PBEsol on HSE06 geometries run on epitaxial AlAs on GaAs(001) with no misfit strain relaxation, model's 48 Ga atoms bonded to four As in the GaAs in a stack (remark: atoms' shifts narrowly missed their lab check; one small model of the interface) finished: average initial-state binding-energy shift ΔE_B of the Ga 2p level from its mean in the interior of the GaAs = 0.01 eV, lower end of the range of initial-state Ga 2p binding energy shifts from the average line inside the GaAs = -0.01 eV, maximum gallium 2p binding-energy shift neglecting final-state relaxation, relative to the GaAs-interior mean = 0.03 eV